Calculated properties

PBE0-D3(BJ)//ωB97X-D3(BJ) gives the gas-phase silylation ReCl5 + SiH4 → Re(SiH3)Cl4 + HCl (remark: not checked against measurements; strong spin-orbit coupling is left out) an activation enthalpy at 298 K (from separated reactants, triplet path) of 79.7 kJ/mol.

ωB97M-V//ωB97X-D3(BJ) gives the gas-phase protolysis AlH(CH3)(NH2) + NH3 → AlH(NH2)2 + CH4 (remark: this method missed its lab check on activation energies) an activation enthalpy at 298 K (from separated reactants, singlet path) of 39.2 kJ/mol.

PW6B95-D3(BJ)//ωB97X-D3(BJ) predicts that Ta(OH)3Cl2 + H2O → Ta(OH)4Cl + HCl (gas-phase protonolysis) (remark: the same calculation in ωB97M-V missed its lab check on activation energies; the saddle lies below the separated products) has an activation enthalpy at 298 K (from separated reactants, singlet path) of 6.0 kJ/mol.

CCSD(T)//ωB97X-D3(BJ) gives the gas-phase addition MoO2Cl2 + SiH3N(CH3)2 → MoO(N(CH3)2)(SiH3O)Cl2 (remark: not checked against measurements; its basis overbinds saddles with such heavy atoms, so the barrier is probably too low) an activation enthalpy at 298 K (from separated reactants, singlet path) of 10.6 kJ/mol.